- Sc4CSe3 (Cmmm, no. 65): LDA formation energy -1.58 eV per atom
- FePt2Ni (P4/mmm, no. 123), Cu(Fe) center, 1 in 8: r²SCAN mean density of states in a window of roughly ±0.4 eV centred on EF 0.584 states/eV per atom, spin polarization near the Fermi level -49.17 %, total magnetization of the cell 36.91 Bohr magnetons, maximum spin magnetic moment on a single atom 3.485 Bohr magnetons
- D019 WIr3 (P63/mmc, no. 194): rVV10 mean density of states in a window of roughly ±0.4 eV centred on EF 0.621 states/eV per atom
- Ti6MoCu (I4/mmm, no. 139): HSE (remark: doubtful: it includes the strain energy of another functional's geometry) formation energy 0.01 eV per atom
- β-Ba2TiO4: SCAN0 calculated widest band gap in the vicinity of the Fermi level 6.835 eV, calculated HOMO-LUMO gap 6.835 eV
- In2Sb4Se4Te5, Ge substituting for Sb (site 3 of 4) in a sheet, 12.5% Ge: optB88-vdW (remark: doubtful) workfunction 5.32 eV
- Pb3CdSSe3(010) slab (Cm, no. 8), 4.2 Å film: HISS (remark: doubtful: it includes the strain energy of another functional's geometry) surface energy 0.16 J m⁻²
- Ti3Pt2NiSi3 (Imm2, no. 44), neutral Va(Si) center (next to 2 Ni, 2 Pt and 6 Ti), 36-atom cell: LC-ωPBE calculated widest band gap in the vicinity of the Fermi level 0.655 eV, calculated HOMO-LUMO gap 0.000 eV
- CaScAuTe3 (P21/m), (100) surface, 7.8 Å film: r²SCAN workfunction 4.50 eV
- RhCo3Sb12 (R-3, no. 148), neutral Sb(Co) center, 32-atom cell, from the pure elements: r²SCAN (remark: doubtful) E_f 3.91 eV
- C15 NbCr2 (Fd-3m), Ge substituting for Cr, 1 in 16: BLYP mean density of states in a window of roughly ±0.4 eV centred on EF 1.050 states/eV per atom
- Fe4CoAl5 (P4/mmm, no. 123), neutral O(i) center, 40-atom cell: GGA-PBEsol (remark: doubtful) mean density of states in a window of roughly ±0.4 eV centred on EF 0.871 states/eV per atom